Simulation summary

rev-vdW-DF2 gives subsurface sulfur occupying an interstitial position in Si-terminated TaSi2(10-12) (1.0 S atoms/nm², most stable site 2.15 to 4.3 Å deep) (remark: a host atom moved far off its site; metastable, as a structure with a displaced host atom lies over 1 eV lower) a vibrational frequency of S in the fixed host (lowest of three modes) of 189 cm⁻¹, a vibrational frequency of S in the fixed host (middle of three modes) of 327 cm⁻¹ and a vibrational frequency of S in the fixed host (highest of three modes) of 498 cm⁻¹.
DD-r2SCAN predicts that Al-site Si adjacent to Al-site Zr in wurtzite AlN (in its lowest form at each charge) (remark: the pair may not be bound; not checked against measurements) has a transition level above valence band (+2/+1) of 4.42 eV, a pressure coefficient of the transition level's height above the valence band (+2/+1) of 5 meV/GPa and a pressure coefficient of the transition level's depth below the conduction band (+2/+1) of 39 meV/GPa.
hybrid DFT (HSE06) gives Si-site Li in alpha-Si3N4 (on the 6c site with 4 N neighbours at a mean 1.74 Å) (remark: this charge state isn't settled) a distance from the Li atom to its nearest neighbour, N (charge +1) of 1.91 Å and a displacement of the Li atom from the lattice site (charge +1) of 1.31 Å.
PBEsol on HSE06 geometries predicts that O-site Cl adjacent to Al-site Ge in alpha-Al2O3 (charge +1, spin 1/2, about C1 symmetry, nucleus: O with 1 Ge at 1.83 Å and 3 Al at 1.85 to 2.02 Å, 1.83 Å from the atom with the most spin) (remark: this charge is never the stable one; the sign means little, as η is near 1) has a quadrupole coupling eQVzz/h of ¹⁷O of -2.68 MHz.
DFT (r2SCAN) gives a free-standing [0001] nanowire (d = 0.95 nm) of VSi2 (P6222, hexagonal) (36 atoms per repeat, as V12Si24) (remark: not checked against measurements; magnetic here, unlike the bulk, perhaps spuriously) an excess energy over the bulk crystal (0 K) of 0.705 eV/atom and an excess energy per nominal surface area (0 K) of 2.15 J/m².
HISS gives the oxygen-vacancy–hydrogen complex near the interface of m-HfO2(001) grown on a-SiO2 (0.7 Å into the monoclinic HfO2 from interface 1) (remark: one site in one model; not checked against measurements) a binding energy (positive if bound) relative to a free H atom (charge +1 before and after) of 3.78 eV.
PBEsol ΔSCF on r2SCAN+rVV10 geometries predicts that a C atom (bonded to O and 2 C) of intact adsorbed hexafluoroacetylacetone (enol) on (0001) face of hexagonal-phase La2O3 after hydroxylation, with OH at an areal density of 10.0 nm⁻² (coverage 0.83 per nm²) (remark: its lab check passed, but had no case like this; one of several forms of this termination; the surface is metastable, as it has a lower form; a bond of the surface opens; a little less sure, as it converged slowly) has a core-level C 1s binding energy (from the vacuum level of the adsorbate-free surface, calibrated to one measured line) of 290.28 eV.
DD-PBE0 on HSE06 geometries predicts that O-site C adjacent to Li in an interstitial position in quartz (SiO2) (P3221, trigonal) (charge 0, spin 1/2, about C1 symmetry, nucleus: Li with 4 O at 1.74 to 2.16 Å, part of the defect, 4.69 Å from the atom with the most spin) has an isotropic ⁷Li hyperfine coupling a of -0.07 MHz, an axial ⁷Li hyperfine coupling b (A∥ = a + 2b) of 0.27 MHz, a quadrupole coupling eQVzz/h of ⁷Li of 0.30 MHz and a net spin on the atom (in its Voronoi cell) of 0.000 electrons.
r2SCAN+rVV10 gives nonpolar layered hexagonal AlN with its layers held flat and calcium substituting for 2.08% of the cations and oxygen for 2.08% of the anions (stress-free, one quasi-random Al47CaN47O cell) a volume per cation site of 19.62 Å³ and a c/a ratio of 1.261.
r2SCAN+rVV10 predicts that a shorted parallel-plate capacitor made of (0001)-oriented WZ Al0.67Sc0.33N and (111)-oriented, titanium-terminated TiN electrodes (8 cation planes thick, ordered alloy with zigzag chains of the rarer cation, rock-salt TiN strained to fit the film, abrupt single-domain model, polarized from bottom to top, with one added N atom in the layer of cation plane 4 from the bottom, one per 55 Å², neutral cell, planes counted from the interface that the polarization points away from) (remark: not checked against measurements; the electrode is strained by up to 5.6%) has a defect-induced band shift relative to the Fermi level in cation plane 7 of 0.29 eV and a defect-induced band shift relative to the Fermi level in cation plane 8 of 0.13 eV.
B3LYP-D4/C-PCM predicts that TS-4 in the aqueous HF2⁻ etching of SiGe, modelled as Si-Ge bond cleavage in the SiH2(GeH3)-GeH3 cluster (6 further explicit waters, etchant at 1 mol/L, associative path; at this point: H transfer) has a Si-Ge distance (bond to the leaving group) of 6.728 Å and a magnitude of the imaginary frequency of 882 cm-1.
RPBE//rev-vdW-DF2 gives *Hf(NH3)I2 → *Hf(NH2)I2 + *H on the Hf/N-terminated HfN(100) facet (remark: this method puts whole depositions too far uphill) a reaction energy (each species adsorbed separately) of -1.10 eV.
DFT (r2SCAN) gives Ta-site Bi in Ta5N6 (P63/mcm, hexagonal) (the lowest of the inequivalent sites) a Bader charge of Bi of 1.77 e, a magnetic moment of Bi of 0 μB, a relaxation volume of 11.8 Å³ and a shortest Bi-N distance of 2.28 Å.
r2SCAN+rVV10//rev-vdW-DF2 predicts that the reaction AlH(CH3)I* → AlH(CH3)* + I* on Al/Cu-terminated θ-CuAl2(101) (remark: the same calculation in rev-vdW-DF2 missed its lab check; the saddle has no imaginary mode on a rigid slab) has an activation barrier from the adsorbed reactant of 0.00 eV and an energy of the transition state relative to the gas-phase reactant of -1.95 eV.
harmonic transition-state theory on r2SCAN+rVV10//rev-vdW-DF2 gives the decomposition of SiBr2I* to SiBrI* and Br* on the Sc/Si-terminated (010) surface of ScSi indexed with c < a < b (remark: the same calculation in rev-vdW-DF2 missed its lab check on barriers; further bonds break past the saddle) a log10 of the forward rate constant in s⁻¹ (200 °C) of 11.9, a log10 of the forward rate constant in s⁻¹ (300 °C) of 12.0, a log10 of the forward rate constant in s⁻¹ (400 °C) of 12.1 and a log10 of the backward rate constant in s⁻¹ (300 °C, per site at unit coverages) of 1.9.
RPBE//rev-vdW-DF2 predicts that scission of a ring bond in cyclo[CCCHCHCHCH]*, yielding CCHCHCHCHC*, on Ir(100) has an activation barrier from the adsorbed reactant of 1.83 eV.
LAK on r2SCAN geometries gives an O atom (bonded to 3 Ga; 3.69 Å from the defect) at an O vacancy holding one H (charge -1; as H on metal; the missing O was bonded to 1 In and 2 Ga; nearest metals Ga at 1.3 Å, Ga at 2.0 Å, In at 2.2 Å, Ga at 3.5 Å and Ga at 3.6 Å) in amorphous In-Ga oxide (In:Ga = 1:5) (remark: such values missed their lab check; a learned potential made the glass; metals trap two of the electrons, and in HSE06 such forms are almost never as stable as charge +1) a quadrupole coupling C_Q of ¹⁷O of 4.31 MHz.
PBEsol on rescaled r2SCAN geometries gives an isolated 0.46 nm thick (10-10) slab of Al3Ir (P63/mmc, hexagonal) (4 atomic layers, both faces Al-terminated, 300 K, current along [1-210]) (remark: not checked against measurements; partly reconstructed from the ideal cut) a ballistic conductance per width of 3.57 G₀/nm, a ballistic conductance per cross-sectional area of 0.598 ×10¹⁵ S/m², a ratio to the bulk's ballistic conductance per area of 2.23 and a ratio to the bulk's conductivity (at the same constant relaxation time) of 2.23.
transition-state theory on r2SCAN+rVV10 predicts that a single Zn adatom at a type-A step edge (square microfacet) of Au(111) (remark: this method missed its lab check on barriers; only a scale, as the barrier is under 3 kT) has a rate per path of hopping on the terrace (250 °C) of 1.4e+11 s⁻¹ and a rate per path of hopping on the terrace (400 °C) of 2.5e+11 s⁻¹.
TASK gives C replacing O near the interface of an amorphous SiO2 layer on amorphous InGaZnO4 (2.2 Å into the amorphous InGaZnO4 from interface 2) (remark: one site in one model; one charge is only metastable; the glass itself may hold the carrier; includes a wider rearrangement of the stack; an unsure charge correction; the same calculation in HSE06 missed its lab check) a transition level above valence band of amorphous InGaZnO4 (+6/+4) of 2.70 eV.
RPBE//rev-vdW-DF2 predicts that the reaction Ti(N(CH3)2)3* → Ti(N(CH3)2)2* + N(CH3)2* on Si/Ti-terminated Ti5Si3(0001) (remark: this method puts whole depositions too far uphill; the program warned about an electronic state) has a reaction energy (each species adsorbed separately) of -0.08 eV.
r2SCAN on HSE06 geometries gives Si-site Ag in zinc-blende SiC (3C polytype, charge -1, spin 1, about C3v symmetry, nucleus: Si with 4 C at 1.82 to 1.89 Å, 1.82 Å from the atom with the most spin, mean of 3 alike) a net spin on the atom (in its Voronoi cell) of 0.000 electrons.
PBEsol ΔSCF on r2SCAN geometries predicts that In-site Cd adjacent to a P antisite on the In site in zinc-blende InP (F-43m, cubic) (charge -1, atom: P with 3 In at 2.52 to 2.53 Å, 2.3 Å from the defect) (remark: such values missed their lab check, which had only other elements; one k-point can split like atoms by about 0.3 eV) has a core-level P 2p binding-energy shift (relative to the perfect crystal) of -0.75 eV.
r2SCAN+rVV10 gives rutile-type TiO2 with 2 Zn and 4 Sb substituted on the Ti sublattice per 12-formula-unit cell (lowest arrangement found, stress-free, space group Cmmm) (remark: not checked against measurements) an effective coordination number of Sb of 5.9, a largest displacement of Sb from its ideal site of 0.05 Å, a mean bond length of Zn of 2.073 Å, a shortest bond of Zn of 2.049 Å, an effective coordination number of Zn of 6 and a largest displacement of Zn from its ideal site of 0.00 Å.